Calculated properties

[hybrid DFT (HSE06)] O vacancy near the interface of SiO2 on relaxed Si0.25Ge0.75(001), 0.3 Å from interface 1 in a-SiO2, coordinated by 2 Si (remark: one site in one model; shallow levels aren't counted): stable charge state across the Si0.25Ge0.75 band gap = 0.00 e